Calculated properties

r²SCAN predicts that Zr8Sn2C3N3 (space group P-3m1, #164) has a 2p orbital population per C atom (occupied states) of 3.3, an occupied C 2p band centre relative to E_F of -3.23 eV, a 2p orbital population per N atom (occupied states) of 4.1 and an occupied N 2p band centre relative to E_F of -5.37 eV.

r²SCAN gives Ba3CaSb2O6 (space group P-3m1, #164) a 5p orbital population per Ba atom (occupied states) of 5.9, an occupied Ba 5p band centre relative to E_F of -13.72 eV, a 5s orbital population per Sb atom (occupied states) of 1.3, an occupied Sb 5s band centre relative to E_F of -9.07 eV, a 5p orbital population per Sb atom (occupied states) of 2.2 and an occupied Sb 5p band centre relative to E_F of -4.47 eV.

r²SCAN+rVV10 gives Cd(CH4N2S)2(SCN)2 (bis(thiourea) cadmium thiocyanate) (space group P-1, #2) a 4d orbital population per Cd atom (occupied states) of 10, a DOS-weighted average of E − E_VBM over occupied Cd 4d states of -7.16 eV, a 2p orbital population per C atom (occupied states) of 2.0, a DOS-weighted average of E − E_VBM over occupied C 2p states of -4.72 eV, a 2p orbital population per N atom (occupied states) of 4.0 and a DOS-weighted average of E − E_VBM over occupied N 2p states of -4.99 eV.

r²SCAN+U predicts that BaYMn2O5 (space group P4/mmm, #123) has a 5p orbital population per Ba atom (occupied states) of 5.9, an occupied Ba 5p band centre relative to E_F of -12.82 eV, a 4d orbital population per Y atom (occupied states) of 1.2, an occupied Y 4d band centre relative to E_F of -4.80 eV, a 3d orbital population per Mn atom (occupied states) of 5.1 and an occupied Mn 3d band centre relative to E_F of -4.03 eV.

r²SCAN predicts that Sc6MgZn5 (space group Immm, #71) has a 3d orbital population per Sc atom (occupied states) of 2.1, an occupied Sc 3d band centre relative to E_F of -1.44 eV, a 3d orbital population per Zn atom (occupied states) of 9.9 and an occupied Zn 3d band centre relative to E_F of -7.16 eV.

r²SCAN predicts that Nb2Cr3Si (space group P63/mmc, #194) has a 4d orbital population per Nb atom (occupied states) of 4.2, an occupied Nb 4d band centre relative to E_F of -2.31 eV, a 3d orbital population per Cr atom (occupied states) of 5.2, an occupied Cr 3d band centre relative to E_F of -2.07 eV, a 3p orbital population per Si atom (occupied states) of 2.9 and an occupied Si 3p band centre relative to E_F of -3.99 eV.

r²SCAN predicts that Zr2TiC2 (space group C2/m, #12) has a 4d orbital population per Zr atom (occupied states) of 2.9, a 3d orbital population per Ti atom (occupied states) of 2.7, an occupied Ti 3d band centre relative to E_F of -1.90 eV, a 2p orbital population per C atom (occupied states) of 3.3 and an occupied C 2p band centre relative to E_F of -2.99 eV.

r²SCAN+rVV10 gives Rb2TcBr2Cl4 (space group I4/mmm, #139) a 4p orbital population per Rb atom (occupied states) of 6.0, a DOS-weighted average of E − E_VBM over occupied Rb 4p states of -9.07 eV, a 4d orbital population per Tc atom (occupied states) of 5.2, a DOS-weighted average of E − E_VBM over occupied Tc 4d states of -2.68 eV, a 4p orbital population per Br atom (occupied states) of 5.4 and a DOS-weighted average of E − E_VBM over occupied Br 4p states of -1.46 eV.

r²SCAN gives AgBiS2 (silver bismuth sulfide) (space group I41/amd, #141) a 4d orbital population per Ag atom (occupied states) of 9.9, a DOS-weighted average of E − E_VBM over occupied Ag 4d states of -3.32 eV, a 6s orbital population per Bi atom (occupied states) of 1.9, a DOS-weighted average of E − E_VBM over occupied Bi 6s states of -10.89 eV, a 6p orbital population per Bi atom (occupied states) of 2.2 and a 3p orbital population per S atom (occupied states) of 4.8.

r²SCAN+U predicts that Tl2Co3ScF12 (space group C2/m, #12) has a 6s orbital population per Tl atom (occupied states) of 1.9, an occupied Tl 6s band centre relative to E_F of -3.35 eV, a 6p orbital population per Tl atom (occupied states) of 0.3, an occupied Tl 6p band centre relative to E_F of -3.96 eV, a 3d orbital population per Co atom (occupied states) of 6.9 and an occupied Co 3d band centre relative to E_F of -3.56 eV.

r²SCAN gives Y2MnPd3Si4 (space group P-4m2, #115) a 3p orbital population per Si atom (occupied states) of 3.0 and an occupied Si 3p band centre relative to E_F of -3.62 eV.

r²SCAN+rVV10 predicts that C6H14AgClN2O4 (space group P21/m, #11) has a 2p orbital population per N atom (occupied states) of 4.1, a DOS-weighted average of E − E_VBM over occupied N 2p states of -5.30 eV, a 1s orbital population per H atom (occupied states) of 0.6, a DOS-weighted average of E − E_VBM over occupied H 1s states of -5.11 eV, a 3p orbital population per Cl atom (occupied states) of 1.4 and a DOS-weighted average of E − E_VBM over occupied Cl 3p states of -8.33 eV.